Calculated properties

Formula, Space group, Case, Theory, Remark, Result
HfNbAlC, P-3m1, "Hf(Nb)[0] defect, cell size N_atoms = 32", DFT (PBE), -, density of states within about 0.4 eV of the Fermi level 0.340 states/eV per atom
HfZrBr3Cl3, P31m, "Se(Cl) defect, doped with 11.1% selenium", rev-vdW-DF2, -, density of states within about 0.4 eV of the Fermi level 0.162 states/eV per atom
ordered W0.25Mo0.75N, Fmm2, -, DFT (PBE), -, density of states within about 0.4 eV of the Fermi level 0.528 states/eV per atom
TiPt3, Cmmm, at a (110) biaxial strain of -0.5%, DFT (PBEsol), -, density of states within about 0.4 eV of the Fermi level 0.565 states/eV per atom
PtCuAl2, P4mm, "Au substituting for Pt, 1 in 8", r2SCAN meta-GGA, -, density of states within about 0.4 eV of the Fermi level 0.301 states/eV per atom
CuAl2S4, -, nanosheet, PBE+D3, -, density of states within about 0.4 eV of the Fermi level 0.375 states/eV per atom
NbWSSe3, P3m1, -, r2SCAN+D3(BJ), doubtful, density of states within about 0.4 eV of the Fermi level 0.390 states/eV per atom
B2 LaHg, -, -, DFT (PBE), doubtful, density of states within about 0.4 eV of the Fermi level 1.155 states/eV per atom
TaNb2HfC3, R3m, -, DFT (PBE), -, density of states within about 0.4 eV of the Fermi level 0.436 states/eV per atom
Ge5Si2C, P3m1, "In(Ge) defect (site 4 of 5), doped with 5% indium", r2SCAN meta-GGA, -, density of states within about 0.4 eV of the Fermi level 0.112 states/eV per atom
B2 AlCo, Pm-3m, -, DFT (PBEsol), doubtful, density of states within about 0.4 eV of the Fermi level 0.422 states/eV per atom
CoICl, -, sheet, optB86b-vdW, -, density of states within about 0.4 eV of the Fermi level 0.911 states/eV per atom; spin polarisation near the Fermi level -14.95 %; largest spin moment on one atom 2.233 μB
ordered W0.5Mo0.5N, P63/mmc, "Sb(W) defect, doped with 12.5% antimony", DFT (PBEsol), -, density of states within about 0.4 eV of the Fermi level 0.410 states/eV per atom
rutile-type iridium dioxide, -, "Al(Ir) defect, substitution level 1/8", DFT (PBEsol), -, density of states within about 0.4 eV of the Fermi level 0.443 states/eV per atom
TiIrO4, Cmmm, "N(O) defect (next to 2 Ir and 1 Ti), doped with 3.12% nitrogen", r2SCAN meta-GGA, -, density of states within about 0.4 eV of the Fermi level 0.344 states/eV per atom
SrHfCu2Sb4, P4mm, -, DFT (PBE), -, density of states within about 0.4 eV of the Fermi level 0.361 states/eV per atom
Hf2CN, R-3m, "Sn(Hf) defect, doped with 25% tin", DFT (PBE), -, density of states within about 0.4 eV of the Fermi level 0.051 states/eV per atom
VMn, Pm-3m, "v(V)[0] defect, cell size N_atoms = 32", PW91, "doubtful: the average over energy may be far from the value at the Fermi level itself, and can even change the other way", density of states within about 0.4 eV of the Fermi level 0.653 states/eV per atom
MgMo4Al, C2/m, "Al(Mg)[0] defect, cell size N_atoms = 36", DFT (PBE), -, density of states within about 0.4 eV of the Fermi level 0.723 states/eV per atom
BiNb2SbS4, P-3m1, "Br(S) defect (site 2 of 2), substitution level 1/16", DFT (PBE), doubtful, density of states within about 0.4 eV of the Fermi level 0.283 states/eV per atom
HfTa3C4, Pm-3m, "Hf(Ta)[0] defect, cell size N_atoms = 32", r2SCAN meta-GGA, doubtful, density of states within about 0.4 eV of the Fermi level 0.288 states/eV per atom
YNi2Si2, I4/mmm, "Cu(Ni) defect, doped with 10% copper", DFT (PBE), -, density of states within about 0.4 eV of the Fermi level 0.567 states/eV per atom
Ta2NbPC2, Pm, -, DFT-LDA, -, density of states within about 0.4 eV of the Fermi level 0.564 states/eV per atom
NbWMo2S8, P1, "Bi(S) defect (site 6 of 8), substitution level 1/16", DFT (PBEsol), "doubtful: the average over energy may be far from the value at the Fermi level itself, and can even change the other way", density of states within about 0.4 eV of the Fermi level 0.249 states/eV per atom
HfMoN2, P-6m2, -, MS2, -, density of states within about 0.4 eV of the Fermi level 0.422 states/eV per atom
Pt6GaSn, P4/mmm, "V(Pt)[0] defect (next to 8 Pt and 4 Sn), cell size N_atoms = 32", DFT (PBE), -, density of states within about 0.4 eV of the Fermi level 0.485 states/eV per atom
CuZnS2, P3m1, at a (0001) biaxial strain of +2%, r2SCAN+SOC, -, density of states within about 0.4 eV of the Fermi level 0.505 states/eV per atom
B20 PtAl, P213, "neutral Pt vacancy, 32-atom cell", optB88-vdW, doubtful, density of states within about 0.4 eV of the Fermi level 0.201 states/eV per atom
TaNbAsP, Imm2, "Ti substituting for Nb, 11.1% Ti", DFT-LDA, -, density of states within about 0.4 eV of the Fermi level 0.253 states/eV per atom
PtNi3Si4, R3, "Al(Si) defect (next to 6 Ni, 1 Pt and 6 Si), doped with 12.5% aluminum", DFT (PBEsol), -, density of states within about 0.4 eV of the Fermi level 0.358 states/eV per atom
HfScSiGe, Pmn21, -, DFT-LDA, -, density of states within about 0.4 eV of the Fermi level 0.473 states/eV per atom
Zr2Nb3SiCN3, Cm, "V(Nb)[0] defect (5-fold site), cell size N_atoms = 30", r2SCAN meta-GGA, -, density of states within about 0.4 eV of the Fermi level 0.330 states/eV per atom